First-principles data

formula & system & method & remark & electric quadrupole coupling constant C_Q of the O-17 nucleus [MHz] \\
\hline
Ga-Zn-O in the amorphous phase (Ga:Zn at. ratio 1:5) & O atom (bonded to 4 Zn; 3.85 Å from the defect) at interstitial H (charge -1; as a hydroxyl; nearest metals Ga at 2.3 Å, Zn at 2.6 Å, Zn at 2.7 Å, Ga at 2.7 Å and Ga at 3.4 Å) & LAK on r2SCAN geometries & such values missed their lab check; a learned potential made the glass; metals trap two of the electrons, and in HSE06 such forms are almost never as stable as charge +1 & -2.43 \\
amorphous 2:1:1 indium-gallium-zinc oxide & O atom (bonded to 2 In and 2 Ga; 2.38 Å from the defect) at an O vacancy holding one H (charge -1; as H on metal; the missing O was bonded to 1 In, 1 Ga and 1 Zn; nearest metals Zn at 1.5 Å, Ga at 1.8 Å, In at 2.0 Å, Ga at 2.7 Å and Zn at 3.5 Å) & HSE06 on r2SCAN geometries & such values missed their lab check; a learned potential made the glass; the structure isn't a minimum in HSE06; it may ionize in a larger cell; metals trap two of the electrons, and in HSE06 such forms are almost never as stable as charge +1 & 1.47 \\